[SCAN] NbW3S8 (Pmm2), substitutional phosphorus on the sulfur site (P(S)) (site 3 of 4), 1/16 substitution (remark: doubtful: it includes the strain energy of another functional's geometry): energy of substitution = 1.94 eV